Simulation summary

According to HSE, alpha-RbN₃ has a calculated band gap Eg of 5.5 eV.

At the TASK level, Ag3TiF7 in R3m (+2% uniaxial strain along [11-20]) shows a calculated band gap Eg of 2.8 eV.

At the HSE level, Mn₂LaGeSi in No. 107 shows a calculated band gap Eg of 0.0 eV.

At the HSE level, Ba₄SbICl₄ in No. 8 (ε_[010] = +1%, uniaxial) shows a calculated band gap Eg of 2.3 eV.

At the HSE level, RbHI₂ in No. 140 (fixed CsHI₂ cell) shows a calculated band gap Eg of 4.5 eV.

At the r2SCAN+SOC level, TiTlAg₃S₄ in No. 215 shows a calculated band gap Eg of 1.6 eV.

At the DFT-LDA level, Pd2Ge in I4/mmm shows a calculated band gap Eg of 0.0 eV.

According to r2SCAN-L, ordered In₀.₅Ga₀.₅As in No. 65 has a calculated band gap Eg of 0.2 eV. Measurements on In0.5Ga0.5As (alloy, F-43m) find a band gap of 0.81 eV.

According to v2-sregTM, Al₂Sc₂Y₃N₇ in No. 139 has a calculated band gap Eg of 0.3 eV.

At the DD-RSH-CAM level, TiLa₂MgO₆ in No. 12 shows a calculated band gap Eg of 6.3 eV.

At the GW (G0W0@HSE06) level, SnAlCuTe₄ in No. 82 shows a calculated band gap Eg of 1.2 eV.

At the HSE level, CuMgNaSe₂ in No. 13 shows a calculated band gap Eg of 3.1 eV.